Calculated properties

We ran DFT-PBEsol on the band of the symmetric C-H stretch of CH2 bonded to C and Si (one mode per cell) at the reacting site after the step N-H* + Si(nPr)Cl3 → N-Si(nPr)Cl2* + HCl on β-Si3N4(0001) with NH2 and NH coverages of 6.0 and 6.0 nm⁻² (1.5 nm² cell) (remark: such values missed their lab check in r2SCAN+rVV10; the product may have lower forms) and found that its wave number (harmonic) is 2924 1/cm.
We ran RPBE at r2SCAN's lattice on interstitial H next to interstitial H in zinc-blende GaAs in F-43m (charge 0, Cs but nearly D2d symmetry, local vibrational mode: the 3rd highest of 4, mainly a rattling of the whole H2 molecule) and found that its harmonic vibrational frequency (64-site supercell, single k-point) is 700 1/cm.